DFT results

| formula | symmetry | system | theory | remark | result |
|---|---|---|---|---|---|
| corundum (aluminum(III) oxide) | - | nickel-for-aluminum substitution (NiAl), net spin 1 μB at charge 0 and 2 μB at charge -1 | DD-r²SCAN + one-dimensional multiphonon theory with HSE06 coupling | a lower electronic state was found; from an extrapolated curve; other routes probably dominate; such values missed their lab check badly, and real capture can be far faster | hole capture cross section by direct multiphonon emission at 300 K for the defect in charge state -1 3.7e-20 cm² |
| rutile GeO2 | P42/mnm | vanadium (V, which isn't a vacancy) on Ge's site, net spin 1 μB at charge 0 and 2 μB at charge -1 | HISS + one-dimensional multiphonon theory with HSE06 coupling | other routes probably dominate; such values missed their lab check badly, and real capture can be far faster | direct nonradiative multiphonon electron capture cross section at T = 300 K, initial charge state 0 5.8e-23 cm² |
| β-gallium sesquioxide | C2/m, monoclinic | selenium-for-oxygen substitution (SeO), on the O site with 3 Ga neighbours at a mean 1.91 Å, net spin 1 μB at charge +1 and 0 μB at charge 0 | HISS + one-dimensional multiphonon theory with HSE06 coupling | one charge is never the lowest (negative U); the host also self-traps holes; such values missed their lab check badly, and real capture can be far faster | hole capture cross section by direct multiphonon emission at 300 K for the defect in charge state 0 2.4e-17 cm² |
| 2H-aluminium nitride | - | chromium-for-aluminum substitution (CrAl), net spin 2 μB at charge +1 and 3 μB at charge 0 | DD-r²SCAN + one-dimensional multiphonon theory with HSE06 coupling | other routes probably dominate; such values missed their lab check badly, and real capture can be far faster | hole capture cross section by direct multiphonon emission at 300 K for the defect in charge state 0 1e-24 cm² |
| antiferrodistortive strontium titanium trioxide | - | vanadium-for-titanium substitution, net spin 0 μB at charge +1 and 1 μB at charge 0 | HSE06 + one-dimensional multiphonon theory | the carrier changes its orbital on the way; depends on the cell's size; may include a distortion of the host itself; from an extrapolated curve; such values missed their lab check badly, and real capture can be far faster | direct nonradiative multiphonon electron capture cross section at T = 300 K, initial charge state +1 2.6e-14 cm²; direct nonradiative multiphonon electron capture cross section at T = 150 K, initial charge state +1 3.9e-14 cm²; direct nonradiative multiphonon electron capture cross section at T = 450 K, initial charge state +1 2e-14 cm²; electron trapping coefficient at 300 K via direct multiphonon emission, trap charge state +1 prior to capture 3e-07 cm³/s; Ea of the electron capture cross section around 300 K, defect initially in charge state +1 -0.02 eV |
| 4H-carborundum | - | vacancy-silicon pair (VC–SiC), on the hexagonal site of C and the quasi-cubic site of C, net spin 1 μB at charge +1 and 0 μB at charge 0, in a metastable form at charge +1 | HSE06 + one-dimensional multiphonon theory | from an extrapolated curve; such values missed their lab check badly, and real capture can be far faster | hole capture cross section by direct multiphonon emission at 300 K for the defect in charge state 0 7.6e-17 cm²; hole capture cross section by direct multiphonon emission at 150 K for the defect in charge state 0 6e-17 cm²; hole capture cross section by direct multiphonon emission at 450 K for the defect in charge state 0 1.2e-16 cm²; hole trapping coefficient at 300 K via direct multiphonon emission, trap charge state 0 prior to capture 6.9e-10 cm³/s; Ea(σp) near 300 K, q = 0 before capture 0.02 eV |
| rutile tin(IV) oxide | - | gallium-for-tin substitution (GaSn), net spin 2 μB at charge +1 and 1 μB at charge 0, in a metastable form at charge 0 | HSE06 + one-dimensional multiphonon theory | the carrier changes its orbital on the way; from an extrapolated curve; other routes probably dominate; such values missed their lab check badly, and real capture can be far faster | direct nonradiative multiphonon electron capture cross section at T = 300 K, initial charge state +1 7.1e-22 cm²; direct nonradiative multiphonon electron capture cross section at T = 150 K, initial charge state +1 1.4e-22 cm²; direct nonradiative multiphonon electron capture cross section at T = 450 K, initial charge state +1 2.5e-21 cm²; electron trapping coefficient at 300 K via direct multiphonon emission, trap charge state +1 prior to capture 1.7e-14 cm³/s; Ea of the electron capture cross section around 300 K, defect initially in charge state +1 0.08 eV |
| A-type lanthanum sesquioxide | - | carbon-for-oxygen substitution (CO), net spin 1 μB at charge -1 and 0 μB at charge -2 | HSE06 + one-dimensional multiphonon theory | other routes probably dominate; depends on where the coupling is taken; such values missed their lab check badly, and real capture can be far faster | direct nonradiative multiphonon electron capture cross section at T = 300 K, initial charge state -1 1.2e-22 cm²; direct nonradiative multiphonon electron capture cross section at T = 150 K, initial charge state -1 1e-23 cm²; direct nonradiative multiphonon electron capture cross section at T = 450 K, initial charge state -1 6.4e-22 cm²; electron trapping coefficient at 300 K via direct multiphonon emission, trap charge state -1 prior to capture 1.3e-15 cm³/s; Ea of the electron capture cross section around 300 K, defect initially in charge state -1 0.11 eV |
| beta-trisilicon tetranitride | P63/m, hexagonal | oxygen-boron pair (ON–BSi), on the N site with 3 Si neighbours at a mean 1.74 Å, net spin 1 μB at charge -1 and 0 μB at charge -2, in a metastable form at charge -2 | HISS + one-dimensional multiphonon theory with HSE06 coupling | one charge is never the lowest (negative U); the pair isn't bound at some charges; such values missed their lab check badly, and real capture can be far faster | direct nonradiative multiphonon electron capture cross section at T = 300 K, initial charge state -1 6.4e-19 cm² |
| anatase titanium(IV) oxide | - | vanadium-for-titanium substitution, net spin 1 μB at charge +2 and 0 μB at charge +1 | r²SCAN + one-dimensional multiphonon theory with HSE06 coupling | the same atoms are lower as another defect; one charge would lose its carrier to a band; the host also self-traps holes; from an extrapolated curve; such values missed their lab check badly, and real capture can be far faster | hole capture cross section by direct multiphonon emission at 300 K for the defect in charge state +1 8e-19 cm² |
| monoclinic indium gallium zinc oxide | P2/m, monoclinic | vacancy-silicon pair (VIn–SiGa), with its cations ordered, on the In site with 6 O neighbours at a mean 2.19 Å, net spin 2 μB at charge 0 and 1 μB at charge -1 | DD-r²SCAN + one-dimensional multiphonon theory with HSE06 coupling | one charge is never the lowest (negative U); the same atoms are lower as another defect; from an extrapolated curve; such values missed their lab check badly, and real capture can be far faster | direct nonradiative multiphonon electron capture cross section at T = 300 K, initial charge state 0 2.7e-18 cm² |
| cubic yttrium sesquioxide | - | hafnium-for-yttrium substitution (HfY), on the Y site with 6 O neighbours at a mean 2.28 Å, net spin 1 μB at charge 0 and 0 μB at charge -1, in a metastable form at charge 0 | DD-r²SCAN + one-dimensional multiphonon theory with HSE06 coupling | a lower electronic state was found; such values missed their lab check badly, and real capture can be far faster | direct nonradiative multiphonon electron capture cross section at T = 300 K, initial charge state 0 1.8e-14 cm² |
| C | Fd-3m | vacancy of C next to interstitial H, net spin 0 μB at charge +1 and 1 μB at charge 0 | DD-r²SCAN + one-dimensional multiphonon theory with HSE06 coupling | may be a broken-symmetry spin state; other routes probably dominate; such values missed their lab check badly, and real capture can be far faster | hole capture cross section by direct multiphonon emission at 300 K for the defect in charge state 0 2.2e-16 cm² |
| wurtzite gallium mononitride | - | vacancy-iron pair (VN–FeGa), net spin 4 μB at charge +2 and 5 μB at charge +1 | DD-r²SCAN + one-dimensional multiphonon theory with HSE06 coupling | from an extrapolated curve; such values missed their lab check badly, and real capture can be far faster | hole capture cross section by direct multiphonon emission at 300 K for the defect in charge state +1 6e-18 cm² |
| rhombohedral perovskite lanthanum aluminium oxide | - | iron-for-aluminum substitution (FeAl), net spin 5 μB at charge 0 and 4 μB at charge -1 | HSE06 + one-dimensional multiphonon theory | from an extrapolated curve; other routes probably dominate; depends on where the coupling is taken; such values missed their lab check badly, and real capture can be far faster | direct nonradiative multiphonon electron capture cross section at T = 300 K, initial charge state 0 6.3e-19 cm²; direct nonradiative multiphonon electron capture cross section at T = 150 K, initial charge state 0 4.1e-19 cm²; direct nonradiative multiphonon electron capture cross section at T = 450 K, initial charge state 0 1.1e-18 cm²; electron trapping coefficient at 300 K via direct multiphonon emission, trap charge state 0 prior to capture 9.7e-12 cm³/s; Ea of the electron capture cross section around 300 K, defect initially in charge state 0 0.03 eV |
| diamond cubic elemental silicon | Fd-3m, cubic | nitrogen-arsenic pair (N_i–As_Si), net spin 1 μB at charge +1 and 0 μB at charge 0 | HISS + one-dimensional multiphonon theory with HSE06 coupling | one charge is never the lowest (negative U); such values missed their lab check badly, and real capture can be far faster | hole capture cross section by direct multiphonon emission at 300 K for the defect in charge state 0 1.4e-14 cm² |